First-principles data

the gas-phase dissociation TaCl4(dmp)⁻ → TaCl3(dmp)⁻ + Cl, dmp: 3-dimethylaminopropyl by ωB97M-V//ωB97X-D3(BJ) (remark: not checked against measurements) -> ΔE$_{diss}$(0 K) 4.62 eV
unimolecular decomposition RuO$_2$H⁻ → H⁻ + RuO$_2$ in vacuum by ωB97M-V//ωB97X-D3(BJ) (remark: not checked against measurements) -> ΔE$_{diss}$(0 K) 4.65 eV
gas-phase dissociation Ir(MeCp)(chd)⁺ → Ir(MeCp) + chd⁺, chd: 1,3-cyclohexadiene by ωB97M-V//ωB97X-D3(BJ) (remark: not checked against measurements) -> ΔE$_{diss}$(0 K) 6.11 eV
gas-phase dissociation ZrCl2(OMe)⁻ → ZrCl2 + OCH3⁻ by ωB97M-V//ωB97X-D3(BJ) (remark: not checked against measurements) -> ΔE$_{diss}$(0 K) 4.72 eV
the gas-phase dissociation B(SiMe3)Cl2⁺ → BCl2 + SiMe3⁺ by ωB97M-V//ωB97X-D3(BJ) (remark: not checked against measurements) -> ΔE$_{diss}$(0 K) 1.19 eV
the gas-phase dissociation HfH3Cl⁺ (rearranged) → HfH3⁺ + Cl by ωB97M-V//ωB97X-D3(BJ) (remark: not checked against measurements) -> ΔE$_{diss}$(0 K) 3.86 eV
removal of one neutral oxygen atom from gaseous MoOS$_2$⁻ to leave MoS$_2$⁻ by ωB97M-V//ωB97X-D3(BJ) (remark: not checked against measurements; unsure, as CCSD(T) disagrees) -> ΔE$_{diss}$(0 K) 6.63 eV
unimolecular decomposition MoO$_2$ClBr⁻ → Br⁻ + MoO$_2$Cl in vacuum by ωB97M-V//ωB97X-D3(BJ) (remark: not checked against measurements) -> ΔE$_{diss}$(0 K) 3.01 eV
gas-phase dissociation Ti(NH2)2(NMe2)⁻ → Ti(NH2)2⁻ + NMe2 by ωB97M-V//ωB97X-D3(BJ) (remark: not checked against measurements; a ground state's spin is unsure; spin-contaminated; the ion is at best metastable) -> ΔE$_{diss}$(0 K) 3.04 eV
gas-phase dissociation GaMe2(OH2)⁻ (in loosely held pieces) → GaMe(OH2) + CH3⁻ by ωB97M-V//ωB97X-D3(BJ) (remark: not checked against measurements) -> ΔE$_{diss}$(0 K) 2.55 eV
removal of one neutral fluorine atom from gaseous GeF$_2$Cl⁻ to leave GeFCl⁻ by ωB97M-V//ωB97X-D3(BJ) (remark: not checked against measurements) -> ΔE$_{diss}$(0 K) 5.73 eV
gas-phase unimolecular decomposition of the Te(NH$_2$)$_2$ cation to the Te(NH$_2$) cation and neutral NH$_2$ by ωB97M-V//ωB97X-D3(BJ) (remark: not checked against measurements; a ground state's spin is unsure) -> ΔE$_{diss}$(0 K) 2.68 eV
gas-phase dissociation Mo(NtBu)2H2⁺ → Mo(NtBu)2H + H⁺ by ωB97M-V//ωB97X-D3(BJ) (remark: not checked against measurements) -> ΔE$_{diss}$(0 K) 8.27 eV
gas-phase dissociation GaMe2(NCO)⁺ → GaMe(NCO) + CH3⁺ by ωB97M-V//ωB97X-D3(BJ) (remark: not checked against measurements) -> ΔE$_{diss}$(0 K) 3.57 eV
the gas-phase dissociation PHCl⁺ → PCl + H⁺ by ωB97M-V//ωB97X-D3(BJ) (remark: not checked against measurements) -> ΔE$_{diss}$(0 K) 7.57 eV
removal of one neutral iodine atom from gaseous SnBrI$_2$⁻ to leave SnBrI⁻ by ωB97M-V//ωB97X-D3(BJ) (remark: not checked against measurements) -> ΔE$_{diss}$(0 K) 2.98 eV
the gas-phase dissociation TaCl5(PMe3)⁻ → TaCl4(PMe3)⁻ + Cl by ωB97M-V//ωB97X-D3(BJ) (remark: not checked against measurements) -> ΔE$_{diss}$(0 K) 4.18 eV
gas-phase fragmentation [Co(O)H]⁺ (rearranged structure) → O⁺ + CoH by ωB97M-V//ωB97X-D3(BJ) (remark: not checked against measurements; unsure, as CCSD(T) disagrees) -> ΔE$_{diss}$(0 K) 11.06 eV
cleavage of free BOI⁺ into BI and O with the charge retained on the O fragment by ωB97M-V//ωB97X-D3(BJ) (remark: not checked against measurements; unsure, as CCSD(T) disagrees) -> ΔE$_{diss}$(0 K) 11.39 eV
the gas-phase dissociation WF3Cl⁺ → WF3⁺ + Cl by ωB97M-V//ωB97X-D3(BJ) (remark: not checked against measurements; a ground state's spin is unsure; spin-contaminated) -> ΔE$_{diss}$(0 K) 3.64 eV
the gas-phase dissociation RuCl3⁻ → RuCl2⁻ + Cl by ωB97M-V//ωB97X-D3(BJ) (remark: not checked against measurements) -> ΔE$_{diss}$(0 K) 3.42 eV
gas-phase dissociation ZnCl(OEt)⁺ → Zn(OEt) + Cl⁺ by ωB97M-V//ωB97X-D3(BJ) (remark: not checked against measurements) -> ΔE$_{diss}$(0 K) 8.01 eV
gas-phase Cl-loss channel [SiHCl$_2$]⁺ → [SiHCl]⁺ + Cl by ωB97M-V//ωB97X-D3(BJ) (remark: not checked against measurements) -> ΔE$_{diss}$(0 K) 4.69 eV
gas-phase dissociation ZnF(acac)⁻ → Zn(acac)⁻ + F, acac: acetylacetonato by ωB97M-V//ωB97X-D3(BJ) (remark: not checked against measurements) -> ΔE$_{diss}$(0 K) 4.45 eV